At the revPBE+D3(BJ) level, a sheet of MgSn2O3 (Cmc21) (2 layers) shows an E_vac − E_CBM of 3.5 eV.